Simulation summary

HSEsol predicts that AuSi2As2P (space group Cmc21, no. 36) has a magnetic moment of 0.00 μB/atom. r2SCAN meta-GGA predicts that V4P3N (space group P63/mmc, no. 194) (remark: the magnetic order is undecided) has a magnetic moment of 0.00 μB/atom.